{"formula": "CoNiSi2", "sg": "Pmc21", "case": "(010) face, 17.5 Å slab", "xc": "GGA-PBE", "DOS within ~0.2 eV of E_F [states/eV per atom]": 0.428}
{"formula": "CNTaTi", "sg": "R3m", "xc": "GGA-PBEsol", "DOS within ~0.2 eV of E_F [states/eV per atom]": 0.323, "Fermi-surface average of v_F [10⁵ m/s]": 6.926}
{"formula": "FeB-type HfSi", "sg": "Pnma", "case": "(100) surface, 10.2 Å film", "xc": "LDA", "DOS within ~0.2 eV of E_F [states/eV per atom]": 0.492}
{"formula": "CGeSn2", "sg": "Pmn21", "case": "(100) face, 5.8 Å slab", "xc": "r²SCAN", "DOS within ~0.2 eV of E_F [states/eV per atom]": 0.616}
{"formula": "Cu2Ni", "sg": "Immm", "case": "(010) face, 8.8 Å slab", "xc": "GGA-PBE", "remark": "doubtful", "DOS within ~0.2 eV of E_F [states/eV per atom]": 0.750}
{"formula": "Se4SnTi", "sg": "C2/m", "case": "free-standing 2D crystal, 2 ML", "xc": "vdW-DF-cx", "DOS within ~0.2 eV of E_F [states/eV per atom]": 0.223}
{"formula": "CoRh", "case": "(100) slab, ~8 Å thick ({0001} of the parent hexagonal lattice), outermost Co replaced by Ru", "xc": "AM05", "DOS within ~0.2 eV of E_F [states/eV per atom]": 1.551, "spin polarization near the Fermi level [%]": 6.99, "largest atomic spin magnetic moment [μB]": 1.336}
{"formula": "1T-SSeTi", "xc": "LDA", "DOS within ~0.2 eV of E_F [states/eV per atom]": 0.274, "Fermi-surface average of v_F [10⁵ m/s]": 3.930}
{"formula": "Au3In", "case": "(100) film, about 7 Å thick, with Co for the outermost Au", "xc": "GGA-PBEsol", "DOS within ~0.2 eV of E_F [states/eV per atom]": 1.576, "spin polarization near the Fermi level [%]": -71.78, "largest atomic spin magnetic moment [μB]": 1.774}
{"formula": "L12 NiPt3", "case": "(111) face, 4.5 Å slab", "xc": "GGA-PBE", "remark": "not the ground state", "DOS within ~0.2 eV of E_F [states/eV per atom]": 1.850, "spin polarization near the Fermi level [%]": -48.35, "largest atomic spin magnetic moment [μB]": 0.889}
{"formula": "AlBi3Ga2", "sg": "I-4m2", "case": "(100) face, 6.7 Å slab", "xc": "GGA-PBEsol", "DOS within ~0.2 eV of E_F [states/eV per atom]": 0.184}
{"formula": "Al2AsP", "sg": "R-3m", "case": "(11-20) face, 16.4 Å slab", "xc": "LDA", "DOS within ~0.2 eV of E_F [states/eV per atom]": 0.374}